{"compound": "tetragonal BeMg4S5", "space_group": "No. 119", "method": "GGA-PBEsol", "B0 [GPa]": 64}
{"compound": "rhombohedral Bi2GeSnTe5", "space_group": "No. 160", "method": "rVV10", "B0 [GPa]": 31}
{"compound": "WTaS2Se2", "space_group": "P-6m2", "method": "rVV10", "B0 [GPa]": 53}
{"compound": "TaMoInC", "space_group": "P-6m2", "method": "GGA-PBEsol", "B0 [GPa]": 185}
{"compound": "monoclinic Si7Sn5", "space_group": "No. 8", "method": "PET-OMAD-S (machine-learned potential)", "B0 [GPa]": 50}
{"compound": "rhombohedral B2BaO6Sc", "space_group": "No. 148", "method": "r²SCAN", "B0 [GPa]": 85}
{"compound": "trigonal ordered Ba0.5Ca0.5ZnAl", "space_group": "No. 164", "method": "HSEsol", "B0 [GPa]": 45}
{"compound": "rhombohedral Rh3Sr2Zn", "space_group": "No. 166", "method": "PET-MAD-S 1.6 (machine-learned potential)", "B0 [GPa]": 97}
{"compound": "tetragonal GePW2", "space_group": "No. 99", "method": "GGA-PBEsol", "B0 [GPa]": 233}
{"compound": "tetragonal AgMg2PtSb2", "space_group": "No. 115", "method": "r²SCAN", "B0 [GPa]": 80}
{"compound": "trigonal ordered CuAl0.5Ga0.5O2", "space_group": "No. 164", "system": "(1,1) superlattice", "method": "PET-MAD-S 1.6 (machine-learned potential)", "B0 [GPa]": 175}
{"compound": "orthorhombic HTa", "space_group": "No. 66", "method": "PET-OMAD-S (machine-learned potential)", "B0 [GPa]": 219}
{"compound": "trigonal CsCu3Se2", "space_group": "No. 164", "method": "GGA-PBEsol", "B0 [GPa]": 19}
{"compound": "tetragonal Al2Fe3Ga", "space_group": "No. 123", "method": "PET-OMat-S (machine-learned potential)", "B0 [GPa]": 166}
{"compound": "rhombohedral As2BiIn4N", "space_group": "No. 160", "method": "GGA-PBEsol", "B0 [GPa]": 54}
{"compound": "trigonal ordered Ba0.5Ca0.5ZnPb", "space_group": "No. 164", "method": "GGA-PBEsol", "B0 [GPa]": 39}
{"compound": "Ni2PdInSn2", "space_group": "Imma", "method": "PET-OMat-S (machine-learned potential)", "B0 [GPa]": 108}
{"compound": "Li4Mg3ZnAs4", "space_group": "P-43m", "method": "PET-MAD-S 1.6 (machine-learned potential)", "B0 [GPa]": 52}
{"compound": "CdBiS2I", "space_group": "C2/m", "method": "GGA-PBEsol", "B0 [GPa]": 41}
{"compound": "orthorhombic InMg2", "space_group": "No. 71", "method": "HSE", "B0 [GPa]": 42}
{"compound": "LiIn2BiS2", "space_group": "I-4m2", "method": "PET-OMat-S (machine-learned potential)", "B0 [GPa]": 31}
{"compound": "cubic BBeZn", "space_group": "No. 216", "method": "SevenNet-l3i5 (machine-learned potential)", "B0 [GPa]": 136}
{"compound": "tetragonal HfRuZr", "space_group": "No. 107", "method": "GGA-PBEsol", "B0 [GPa]": 155}
{"compound": "Y3Ru2In", "space_group": "P4/mmm", "method": "SevenNet-l3i5 (machine-learned potential)", "B0 [GPa]": 78}
{"compound": "rhombohedral Ca2MgRh3", "space_group": "No. 166", "method": "PET-OMat-S (machine-learned potential)", "B0 [GPa]": 88}
{"compound": "hexagonal BaPtZn", "space_group": "No. 187", "method": "PET-MAD-S 1.6 (machine-learned potential)", "B0 [GPa]": 56}
{"compound": "orthorhombic BaCa2O3", "space_group": "No. 71", "method": "MACE-MPA-0 (machine-learned potential)", "B0 [GPa]": 79}
{"compound": "triclinic Cr8GaMg", "space_group": "No. 2", "method": "MACE-MPA-0 (machine-learned potential)", "B0 [GPa]": 148}
{"compound": "orthorhombic Ag2PbSe2Te", "space_group": "No. 36", "method": "PET-OMat-S (machine-learned potential)", "B0 [GPa]": 38}
{"compound": "orthorhombic ordered Sn0.5Ge2.5Pb", "space_group": "No. 35", "method": "GGA-PBEsol", "B0 [GPa]": 48}
{"compound": "tetragonal MoTaW3", "space_group": "No. 107", "method": "GGA-PBEsol", "B0 [GPa]": 291}
{"compound": "rhombohedral ordered AlP0.2As0.2Sb0.6", "space_group": "No. 160", "method": "SevenNet-0 (machine-learned potential)", "B0 [GPa]": 55}